* CoRh3Cu4Al8 [Imm2]: r2SCAN meta-GGA average distance from Co to its 14 nearest neighbors 2.716 Å